Calculated properties

## CeIrH₆ (R3̄m, #166)
r²SCAN results
effective density of valence states at 300 K: 2.4e+20 per cm³
distance to the next valence band of its spin: 1.56 eV
distance to the valence top of the other spin: 1.48 eV

## KMnCrCl₆ (P3̄1c, #163)
r2SCAN+U+rVV10 results
effective density of valence states at 300 K: 5.7e+20 per cm³
distance to the next valence band of its spin: 0.00 eV
distance to the valence top of the other spin: 1.05 eV

## AgZnCrF₆ (P3̄1c, #163)
r2SCAN+U results
effective density of valence states at 300 K: 5.4e+20 per cm³
distance to the next valence band of its spin: 0.00 eV
distance to the valence top of the other spin: 0.11 eV

## Ba₂ThPuS₆ (P2₁/c, #14)
r2SCAN+rVV10 results
effective density of valence states at 300 K: 5.6e+19 per cm³
distance to the next valence band of its spin: 0.00 eV
distance to the valence top of the other spin: 0.38 eV

## Na₂PbVCl₆ (R3, #146)
r2SCAN+U+rVV10 results
effective density of valence states at 300 K: 5.5e+20 per cm³
distance to the next valence band of its spin: 0.02 eV
distance to the valence top of the other spin: 1.73 eV

## In₂Nb₆VCl₁₈ (R3̄, #148)
r2SCAN+U results
effective density of valence states at 300 K: 1.5e+19 per cm³
distance to the next valence band of its spin: 0.47 eV
distance to the valence top of the other spin: 0.00 eV

## Cs₃VCl₆ (P2₁/c, #14)
r2SCAN+U+rVV10 results
effective density of valence states at 300 K: 1.1e+21 per cm³
distance to the next valence band of its spin: 0.00 eV
distance to the valence top of the other spin: 0.93 eV

## K₂AmCl₈ (C2/m, #12)
r2SCAN+rVV10 results
effective density of valence states at 300 K: 4.1e+20 per cm³
distance to the next valence band of its spin: 0.00 eV
distance to the valence top of the other spin: 0.17 eV